DFT results

With harmonic transition-state theory on optB88-vdW//rev-vdW-DF2, we obtain for bond scission in Mo(NH3)(PF3)2* to give Mo(PF3)2* and NH3* on a β-Mo2N(001) slab terminated by Mo and N atoms (remark: the same calculation in rev-vdW-DF2 missed its lab check on barriers; the program warned about an electronic state) a log10 of the backward rate constant in s⁻¹ (300 °C, per site at unit coverages) of 5.5.